{"compound": "conversion of surface-bound cyclo[C(CHCH3)CHCH(O)CHCH] to cyclo[C(CCH3)CHCH(O)CHCH] by O adatoms, with OH* as co-product, on Ru(10-11)", "method": "RPBE//rev-vdW-DF2", "remark": "a lower path, on which other bonds change too, may exist", "activation barrier from reactants adsorbed at infinite separation [eV]": 1.48}
{"compound": "reaction Si2H6* + F* → SiH3SiH2* + HF* on Mo(110) precovered with 10.7 F per nm²", "system": "A = 1.12 nm²", "method": "optB88-vdW//rev-vdW-DF2", "remark": "the same calculation in rev-vdW-DF2 missed its lab check on clean surfaces' barriers; the layer rearranges into a higher form than its reference, and a lower one may exist; an adsorbed state may be short-lived; it may split as it lands; the layer has a lower arrangement that the search missed; a lower minimum lies just before the saddle", "activation barrier from reactants adsorbed at infinite separation [eV]": 1.08}